Calculated properties

gas-phase dissociation SiMeI⁺ → SiI⁺ + CH3 | ωB97M-V//ωB97X-D3(BJ) (remark: not checked against measurements) | D(0 K) 1.89 eV
amorphous WO3 with 4.1 OH per nm² (a model of tungsten's native oxide), reaction Ru(tmm)(CO)3 → Ru(tmm)(CO)2* + CO (Ru(tmm)(CO)3 = tricarbonyl(trimethylenemethane)ruthenium) at a full inhibitor layer of trimethoxy(propyl)silane (bound by Si(nPr)(OMe)3 + H* → SiC5H13O2* + CH4O; 2.0 per nm²), less one molecule per cell,, 1.46 nm² cell | r²SCAN+rVV10 (remark: not checked against measurements; a structure isn't fully relaxed; one patch of a glass that a learned potential made) | energy change of reaction from isolated reactants to adsorbed products 0.95 eV
O vacancy with added 2 H near the interface of amorphous HfO2 on monolayer WSe2, 2.0 Å from interface 1 on the amorphous HfO2 side | HSE06+D3(BJ) (remark: one site in one model; shallow levels aren't counted; the passivant doesn't stay bonded at the defect; a nearby site is lower; a lower state of another sort isn't counted) | stable charge state with the Fermi level at the VBM of monolayer WSe2 4 e | q_stable (EF = E_CBM of monolayer WSe2) 0.00 e
gas-phase dissociation CF3C≡CH → CF2CCH + F, parent molecule: 3,3,3-trifluoropropyne | r²SCAN-D4//ωB97X-D3(BJ) (remark: not checked against measurements) | dissociation energy at 0 K 4.70 eV
aqueous cleavage of the Si-N bond of Si(NH2)3-N(SiH3)2 (a cluster model of silicon nitride) by NH2OH (by its O), associative attack at 1 molar etchant, with 3 more water molecules included explicitly | ωB97M-V/C-PCM//B3LYP-D4 (remark: this method missed its lab check) | Gibbs free energy of the third intermediate (adduct) relative to the separated reactants at 25 °C 11.5 kJ/mol | ΔG(TS4) vs. separated reactants (Si–N cleavage, 25 °C) 73.1 kJ/mol | ΔG of the product complex vs. separated reactants (25 °C) -13.2 kJ/mol
Zr2Zn (I4/mmm) | RPBE + Boltzmann transport with electron-phonon scattering (remark: the same calculation in r2SCAN missed its lab check; the lattice has imaginary phonons at 295 K in one or more functionals) | electron-phonon resistivity at 295 K along [100] 50.0 uOhm cm | ρph along the c axis at 295 K 73.6 uOhm cm | phonon-limited resistivity 3/Tr(σ) at 295 K 56.0 uOhm cm | electron mean free path at 295 K, ρλ/ρph 1.95 nm
gas-phase dissociative electron attachment e⁻ + GaMe(OSiH3) → GaMe + SiH3O⁻ | ωB97M-V//ωB97X-D3(BJ) (remark: not checked against measurements) | thermochemical reaction threshold ΔE(0 K) -0.11 eV
niobium trialuminide (Al3Nb) (I4/mmm, tetragonal), randomly placed Nb atoms on Al sites, D0₂₂ structure, 12.0 defects per 100 lattice sites, i.e. 16% of the Al sublattice | PBEsol | minimum interatomic distance r_min for Nb-Nb pairs 2.55 Å | minimum Nb–Al nearest-neighbor distance 2.65 Å | minimum interatomic distance r_min for Al-Al pairs 2.67 Å
the gas-phase reaction Al(CH3CH(CH2)CH3)2Br → AlBr + CH3CH(CH3)CH2CH2CH(CH3)CH3 | rev-vdW-DF2//PBE0-D3(BJ) (remark: not checked against measurements) | ΔrH(298 K) 76.4 kJ/mol
amorphous In-Ga-Zn-O (In:Ga:Zn = 1:3:6), O atom (bonded to 1 Ga and 3 Zn; 2.90 Å from the defect) at interstitial H (charge +1; as a hydroxyl; nearest metals Zn at 2.4 Å, Ga at 2.4 Å, Ga at 2.5 Å, Ga at 2.5 Å and Zn at 2.6 Å) | r2SCAN (remark: not checked against measurements; a learned potential made the glass; includes a lasting rearrangement of the glass; without the cell's charged background, about 0.2 eV higher per unit of positive charge; with the core hole its sign may differ) | initial-state O 1s core-level shift (CLS) from the mean O binding energy in the defect-free film -0.05 eV | change in the atom's initial-state O 1s binding energy on introducing the defect -0.16 eV
H-covered Si(110) surface, apart from the reacting sites, reaction SiH4(g) → SiH3* + H* (dissociative adsorption) at two bonded surface atoms (bare Si and bare Si), lateral cell area of 1.25 nm² | rev-vdW-DF2//r²SCAN+rVV10 (remark: r2SCAN+rVV10 missed its lab check on barriers) | ΔE‡ (from the adsorbed state) 0.42 eV | ΔETS with reactants at infinite separation as reference 0.09 eV | Ea,rev 2.21 eV | ΔE‡_overall, largest rise from any state to a subsequent one 0.42 eV
clean ruthenium (0001) versus OH-terminated amorphous SiO2 (4.1 OH/nm²), initial uptake of tricarbonyl(trimethylenemethane)ruthenium after the inhibitor 1,2,4-triazole (100 Pa; a full layer wherever it stays), precursor gas at 10 Pa | transition-state theory on rev-vdW-DF2//r²SCAN+rVV10 (no better than guessing on published processes) (remark: this method missed its lab check on sticking probabilities; first steps on ideal surfaces, not a film's selectivity; one patch of a glass that a learned potential made; the limits are for a further step that takes 1 s or no time; the reference surface relaxed to a lower form; the slab has a lower form; this approach missed its lab check on selectivity; uptake on Ru(0001) may be too high) | lower limit of the common logarithm of the Ru(0001)-to-SiO2 uptake-rate ratio at 250 °C -2.0 | lower limit of the common logarithm of the Ru(0001)-to-SiO2 uptake-rate ratio at 350 °C -2.9 | upper bound of log_10(r_Ru(0001)/r_SiO2), r = uptake rate, at 250 °C 0.3 | upper bound of log_10(r_Ru(0001)/r_SiO2), r = uptake rate, at 350 °C 2.6
Si substituting for Ni at the Σ5 (210)[001] symmetric tilt grain boundary in NiAl with the CsCl structure, substitutional at a Ni site 0.3 Å from the GB plane, one solute per 0.73 nm² | r2SCAN (remark: not checked against measurements) | segregation energy relative to a substitutional site in bulk NiAl (negative = favorable segregation) -1.37 eV
the gas-phase silylation MoO2I2 + Si2H6 → MoO2(SiH3)I + SiH3I | PW6B95-D3(BJ)//ωB97X-D3(BJ) (remark: not checked against measurements; a species has a lower, rearranged form) | ΔrH(298 K) 40.8 kJ/mol
O vacancy near the interface of monoclinic HfO2(001) on amorphous SiO2, site bonded to 3 Hf atoms, 5.9 Å on the monoclinic HfO2 side of interface 1 | TASK (remark: one site in one model; the same calculation in HSE06 missed its lab check) | disproportionation energy U_eff for 2 D^q → D^(q+1) + D^(q−1), q = +1 0.49 eV | disproportionation energy U_eff for 2 D^q → D^(q+1) + D^(q−1), q = 0 1.37 eV | disproportionation energy U_eff for 2 D^q → D^(q+1) + D^(q−1), q = -1 0.08 eV
gas-phase reaction MoOF4 + SiH(OSiH3)3 → MoH(O)F3 + SiF(OSiH3)3, second reactant: a molecular model of a hydride; surface modeled: silica | transition-state theory with Eckart tunneling on ωB97M-V//ωB97X-D3(BJ) (ωB97X-V for some structures) (remark: not checked against measurements; part of the path wasn't followed, so the barrier may be higher) | log10 of the per-collision reaction probability at 100 °C in the high-pressure limit -14.5 | log10 of the per-collision reaction probability at 200 °C in the high-pressure limit -12.7 | log10 of the per-collision reaction probability at 300 °C in the high-pressure limit -11.5 | log10 of the per-collision reaction probability at 400 °C in the high-pressure limit -10.7